Task: estimate the rev-vdW-DF2 result for CHOH coadsorbed with acac on Ir(111) (acac preadsorbed at 1.9 nm⁻²) (1.61 nm² cell, acac: acetylacetonate).
Answer: Bader charge on the adsorbate (net) -0.19 e, change in surface work function after adsorption -0.07 eV and highest harmonic vibrational frequency of the adsorbate 2958 cm-1

Task: estimate the r2SCAN+rVV10 result for SiH3(NMe2) adsorbed on graphite(0001) (molecular adsorption, coverage 0.77 nm⁻²).
Answer: Bader charge on the adsorbate (net, positive for electron loss) 0.01 e and Φ(with adsorbate) − Φ(without adsorbate) -0.04 eV

Task: estimate the rev-vdW-DF2 result for CF adsorbed on N-precovered Ru(0001) with 5.9 N atoms per nm² (1.02 nm² surface supercell).
Answer: Bader charge on the adsorbate (net) -0.40 e, change in surface work function after adsorption 0.07 eV and highest harmonic vibrational frequency of the adsorbate 1185 cm-1

Task: estimate the rev-vdW-DF2 result for CH3CH2C adsorbed on θ-CuAl2(101) (Al/Cu-terminated).
Answer: Bader charge on the adsorbate (net) -1.53 e, Δφ on adsorption at 1.41 nm² per adsorbate -0.14 eV and highest harmonic vibrational frequency of the adsorbate 3003 cm-1

Q: What does rev-vdW-DF2 give for Ti(CH3)Cl3 adsorbed on Al-terminated Al3Ti(110) precovered with 17.1 Al per nm² (1.4 nm² cell)?
A: The Bader charge on the adsorbate (net) is -0.27 e, the change in surface work function after adsorption is -0.08 eV and the highest harmonic vibrational frequency of the adsorbate is 3020 cm-1.

Q: What does rev-vdW-DF2 give for chd adsorbed on Rh(111) precovered with 9.9 F per nm² (1.01 nm² cell, chd: 1,3-cyclohexadiene)?
A: The Bader charge on the adsorbate (net) is 0.64 e, the change in surface work function after adsorption is -1.36 eV and the highest harmonic vibrational frequency of the adsorbate is 3100 cm-1.

Q: What does rev-vdW-DF2 give for an adsorbed Cl atom on the mixed Al–Co termination of CoAl(110) in the presence of preadsorbed H (6.6 atoms nm⁻²) (0.91 nm² surface supercell)?
A: The Bader charge on the adsorbate (net) is -0.66 e, the change in surface work function after adsorption is -0.06 eV and the highest harmonic vibrational frequency of the adsorbate is 226 cm-1.

Task: estimate the rev-vdW-DF2 result for Al(MeCp)I adsorbed on Al-terminated D023-ZrAl3(110) (remark: some starts fell apart, so it may be short-lived).
Answer: Bader charge on the adsorbate (net) -0.74 e, Δφ on adsorption at 1.47 nm² per adsorbate -0.25 eV and highest harmonic vibrational frequency of the adsorbate 3129 cm-1

Q: What does rev-vdW-DF2 give for CoH(PF3)4 adsorbed on Co/Si-terminated CoSi(100) precovered with 3.8 I per nm² (1.56 nm² cell) (remark: the search may have missed a lower arrangement of the layer)?
A: The Bader charge on the adsorbate (net) is -0.12 e, the change in surface work function after adsorption is -0.15 eV and the highest harmonic vibrational frequency of the adsorbate is 1965 cm-1.

Task: estimate the rev-vdW-DF2 result for MoCp(CO)2(NO) adsorbed on Mo(321) precovered with 6.6 CO per nm² (1.67 nm² surface supercell).
Answer: Bader charge on the adsorbate (net) -3.00 e, change in surface work function after adsorption -0.44 eV and highest harmonic vibrational frequency of the adsorbate 3185 cm-1